Simulation summary

Ba3Sr (Cmcm) / r2SCAN meta-GGA / volume 62.5 Å³/atom
IrAl3 (Pnma) / DFT (PBEsol) / volume 15.8 Å³/atom
MgZn3STe3 (Amm2) / HSE06 hybrid DFT / volume 27.7 Å³/atom
Hf5ZrAl2C2 (Amm2) / PET-OMat-S (machine-learned potential) / volume 17.5 Å³/atom
LiNbSO (C2/m) / r2SCAN meta-GGA / volume 13.2 Å³/atom
Nb3AsP2 (Fdd2) / DFT (PBEsol) / volume 16.1 Å³/atom
Pd6InSb (P-6m2) / DFT (PBEsol) / volume 15.7 Å³/atom
Ba3IrO6 (C2/m) / r2SCAN meta-GGA / volume 16.9 Å³/atom
FrK2H3 (P-3m1) / HSE06 hybrid DFT / volume 26.5 Å³/atom
BaRh2Zn (R-3m) / MACE-MPA-0 (machine-learned potential) / volume 24.0 Å³/atom
HfTi3Ni4Si4 (P-43m) / DFT (PBEsol) / volume 14.4 Å³/atom
GeP2 (Pa-3) / DFT (PBEsol) / volume 17.4 Å³/atom
Mg2AuAg (Fm-3m) / SevenNet-l3i5 (machine-learned potential) / volume 18.2 Å³/atom
Y3Co2Sn3 (C2/m) / MACE-MPA-0 (machine-learned potential) / volume 22.4 Å³/atom
Hf4GeSi (I422) / r2SCAN meta-GGA / volume 18.8 Å³/atom
Co3NiB4 (Cm) / optPBE-vdW / volume 8.0 Å³/atom